First-principles data

Ag6AlF12 (R-3) by r2SCAN => one-dimensional r.m.s. amplitude of vibration of silver atoms at 298 K 0.126 Å, one-dimensional r.m.s. amplitude of vibration of aluminum atoms at 298 K 0.107 Å, one-dimensional r.m.s. amplitude of vibration of fluorine atoms at 298 K 0.167 Å